Relaxed structures from a DFT study of cleavage through a sheet of Al on Cu sites in the (111) plane of Cu (Fm-3m); 6.03 Al per nm² or 1 per 3 primitive cells of the plane, neutral cell, cut between atomic planes 2.06 Å apart

They can include metastable forms, forms that only their symmetry keeps from distorting, and reference structures, such as a clean host or a free molecule. Many lattices were held, and may come from another functional. Learned potentials proposed many of the starting structures, and made any amorphous part.

A slab (1 Al and 20 Cu atoms), relaxed in r2SCAN with the first 3 atoms held:
21
Lattice="3.7901 -2.1882 0 3.7901 2.1882 0 0 0 24.9" pbc="T T F"
Cu 2.527 -1.458 12.439
Cu 5.054 -1.458 12.439
Cu 3.79 0.73 12.439
Cu 2.527 -1.458 6.295
Cu 5.054 -1.458 6.294
Cu 3.79 0.73 6.295
Cu 1.264 -0.729 8.336
Cu 3.79 -0.729 8.336
Cu 6.317 -0.729 8.336
Cu 3.79 -2.188 10.388
Cu 2.527 0.001 10.388
Cu 5.054 0.001 10.388
Cu 1.264 -0.728 14.501
Cu 3.791 -0.729 14.501
Cu 6.316 -0.729 14.501
Cu 3.793 -2.186 16.565
Cu 2.524 0.003 16.565
Cu 5.054 -0.003 16.565
Cu 2.527 -1.458 18.65
Cu 3.79 0.73 18.65
Al 5.054 -1.458 18.772

A periodic cell of the crystal with a sheet of the guest (AlCu20), relaxed in r2SCAN with its height free:
{"group": "C2/m", "cell": {"a": 4.376, "b": 7.58, "c": 14.607, "beta": 95.73}, "sites": [["Al", "2c", 0, 0, 0.5], ["Cu", "4h", 0, 0.3332, 0.5], ["Cu", "4i", 0.0712, 0.5, 0.2126], ["Cu", "4i", 0.143, 0, 0.9293], ["Cu", "4i", 0.2146, 0.5, 0.645], ["Cu", "8j", 0.071, 0.1664, 0.2127], ["Cu", "8j", 0.143, 0.3333, 0.9291], ["Cu", "8j", 0.215, 0.1669, 0.6451]]}
